With PBEsol, we obtain for IrPtNi₂Al₄ (R-3m, rhombohedral) a lowest optical phonon at the zone centre (negative if imaginary) of 58.88 cm⁻¹.